Calculated properties

Within ωB97M-V//ωB97X-D3(BJ), the gas-phase dissociative ionization e⁻ + StBu → tBu⁺ + S + 2 e⁻ (parent molecule: tert-butanethiyl radical) (remark: not checked against measurements) is found to have a thermochemical threshold energy at 0 K of 9.60 eV.
Within r2SCAN-D4//ωB97X-D3(BJ), the gas-phase dissociative ionization e⁻ + Ru(MeCp)(NH2) → Ru(MeCp) + NH2⁺ + 2 e⁻ (remark: not checked against measurements) is found to have a thermochemical threshold energy at 0 K of 15.09 eV.
dissociative electron ionisation of an isolated MoHF₅ molecule giving neutral MoF₅, H⁺ and 2 outgoing electrons was studied in B2GP-PLYP-D3(BJ)//ωB97X-D3(BJ) (remark: not checked against measurements), where its thermochemical threshold energy at 0 K equals 14.66 eV.
Within B2GP-PLYP-D3(BJ)//ωB97X-D3(BJ), the gas-phase dissociative ionization e⁻ + ZrCl3(NHMe) → ZrCl2(NHMe)⁺ + Cl + 2 e⁻ (remark: not checked against measurements) is found to have a thermochemical threshold energy at 0 K of 11.93 eV.
the gas-phase dissociative ionization e⁻ + CF3CF=CH2 → CF3CCH2 + F⁺ + 2 e⁻ (parent molecule: 2,3,3,3-tetrafluoropropene) was studied in B2GP-PLYP-D3(BJ)//ωB97X-D3(BJ) (remark: this method's mean absolute error is over its lab check's limit), where its thermochemical threshold energy at 0 K equals 22.58 eV.
Within r2SCAN-D4//ωB97X-D3(BJ), the gas-phase dissociative electron attachment e⁻ + BHF → BH⁻ + F (remark: not checked against measurements) is found to have a thermochemical threshold energy at 0 K of 6.28 eV.
Within CCSD(T)//ωB97X-D3(BJ), dissociative electron attachment to gas-phase Nb(SH)₄ forming SH⁻ and Nb(SH)₃ (remark: not checked against measurements) is found to have a thermochemical threshold energy at 0 K of 1.24 eV.
the gas-phase dissociative ionization e⁻ + RuO2Br2 → RuOBr2⁺ + O + 2 e⁻ was studied in ωB97M-V//ωB97X-D3(BJ) (remark: not checked against measurements), where its thermochemical threshold energy at 0 K equals 13.14 eV.
the reaction WI₆(g) + e⁻ → WI₅(g) + I⁻(g) was studied in r2SCAN-D4//ωB97X-D3(BJ) (remark: not checked against measurements; the neutral has a lower form), where its thermochemical threshold energy at 0 K equals -2.06 eV.
the gas-phase dissociative electron attachment e⁻ + Ta(NEt)F3 → Ta(NEt)F2⁻ + F was studied in r2SCAN-D4//ωB97X-D3(BJ) (remark: not checked against measurements), where its thermochemical threshold energy at 0 K equals 5.33 eV.
Within B2GP-PLYP-D3(BJ)//ωB97X-D3(BJ), the gas-phase dissociative electron attachment e⁻ + InMe2(OCH2CF3) → InMe(OCH2CF3)⁻ + CH3 (remark: not checked against measurements) is found to have a thermochemical threshold energy at 0 K of 0.54 eV.
the reaction Sb(CF₃)Cl₂(g) + e⁻ → Sb(CF₃)Cl(g) + Cl⁻(g) was studied in PBE0-D3(BJ)//ωB97X-D3(BJ) (remark: not checked against measurements), where its thermochemical threshold energy at 0 K equals -0.18 eV.
the process e⁻ + SnF₄(CO) → SnF₃(CO)⁻ + F (DEA, gas phase, product anion as loosely associated fragments) was studied in B2GP-PLYP-D3(BJ)//ωB97X-D3(BJ) (remark: not checked against measurements), where its thermochemical threshold energy at 0 K equals 0.44 eV.
dissociative electron ionisation of an isolated MoOFCl molecule giving neutral MoOF, Cl⁺ and 2 outgoing electrons was studied in B2GP-PLYP-D3(BJ)//ωB97X-D3(BJ) (remark: not checked against measurements), where its thermochemical threshold energy at 0 K equals 17.25 eV.
the gas-phase dissociative electron attachment e⁻ + V(NH2) → V⁻ + NH2 was studied in ωB97M-V//ωB97X-D3(BJ) (remark: not checked against measurements), where its thermochemical threshold energy at 0 K equals 2.87 eV.
the gas-phase dissociative ionization e⁻ + Hf(NMe2)3(OMe) → Hf(NMe2)3 + OCH3⁺ (rearranged) + 2 e⁻ was studied in B2GP-PLYP-D3(BJ)//ωB97X-D3(BJ) (remark: not checked against measurements), where its thermochemical threshold energy at 0 K equals 12.53 eV.
Within PBE0-D3(BJ)//ωB97X-D3(BJ), the gas-phase dissociative electron attachment e⁻ + PH2(vinyl) → PH(vinyl) + H⁻ (remark: not checked against measurements) is found to have a thermochemical threshold energy at 0 K of 2.49 eV.
electron-impact ion-pair formation from gas-phase SbOBr₃ giving SbBr₃⁺ and O⁻ was studied in PBE0-D3(BJ)//ωB97X-D3(BJ) (remark: not checked against measurements), where its thermochemical threshold energy at 0 K equals 10.48 eV.
Within PBE0-D3(BJ)//ωB97X-D3(BJ), the gas-phase dissociative electron attachment e⁻ + RuS → Ru⁻ + S (remark: not checked against measurements; an atom's spin-orbit lowering may be too small) is found to have a thermochemical threshold energy at 0 K of 3.23 eV.
the gas-phase dissociative electron attachment e⁻ + GeF4(PMe3) → GeF3(PMe3) + F⁻ was studied in B2GP-PLYP-D3(BJ)//ωB97X-D3(BJ) (remark: not checked against measurements), where its thermochemical threshold energy at 0 K equals 1.88 eV.
Within r2SCAN-D4//ωB97X-D3(BJ), the gas-phase dissociative ionization e⁻ + SiH3(NsBu2) → SiH2(NsBu2) + H⁺ + 2 e⁻ (remark: not checked against measurements) is found to have a thermochemical threshold energy at 0 K of 17.16 eV.
dissociative electron ionisation of an isolated SnHI₂ molecule giving neutral SnI₂, H⁺ and 2 outgoing electrons was studied in r2SCAN-D4//ωB97X-D3(BJ) (remark: not checked against measurements), where its thermochemical threshold energy at 0 K equals 14.90 eV.
the gas-phase dissociative ionization e⁻ + FeCpH(CO) → FeCpH + CO⁺ + 2 e⁻ was studied in ωB97M-V//ωB97X-D3(BJ) (remark: not checked against measurements), where its thermochemical threshold energy at 0 K equals 14.91 eV.
Within r2SCAN-D4//ωB97X-D3(BJ), the gas-phase dissociative electron attachment e⁻ + GaO(OH) → Ga(OH) + O⁻ (remark: not checked against measurements) is found to have a thermochemical threshold energy at 0 K of 1.89 eV.